Simulation summary

Task: estimate the r²SCAN+D3(BJ)-ATM result for Zr₃Sc₂Zn (P4/mmm).
Answer: mean atomic volume 22 Å³/atom

Q: What does DFT (PBEsol) give for PtInSi (F4̄3m)?
A: The mean density of states in a window of roughly ±0.2 eV centred on E_F is 0.341 states/eV per atom, the mean Fermi velocity ⟨v_F⟩ is 9.292 10⁵ m/s, the Hill-averaged shear modulus G_H is 17.65 GPa, the Hill-averaged Young's modulus is 50.64 GPa, the C11 is 161.1 GPa and the C12 is 112.4 GPa.